Computed values

(OH + H)/Si0.5Ge0.5(100) (Si–OH and Ge–H on each dimer, alternate sides of the row), surface Si atom (bonded to 2 Si and Ge, and to O of the adsorbate; 2.8 Å below the adsorbate-free surface's top heavy atom) beside adsorbed atomic O, surface concentration Γ = 0.82 nm⁻²
functional: r2SCAN+rVV10
remark: one random arrangement of the alloy; a bond of the surface opens
min. Si-Si bond distance: 2.37 Å
maximum Si–Si bond length: 2.38 Å
interatomic distance between bonded Si and Ge atoms: 2.37 Å
interatomic distance of the Si-O bond (substrate to adsorbate): 1.66 Å

bare Si(100) slab with p(2×2) dimer buckling, surface Si atom (bonded to 3 Si, and to N of the adsorbate; 0.4 Å below the adsorbate-free surface's top heavy atom) beside reacted SiH2(NEt2)2 (split into C4H12NSi (on Si) and C4H10N (on Si)), surface concentration Γ = 0.42 nm⁻²
functional: r2SCAN+rVV10
remark: other products may be lower
min. Si-Si bond distance: 2.35 Å
maximum Si–Si bond length: 2.39 Å
interatomic distance of the Si-N bond (substrate to adsorbate): 1.96 Å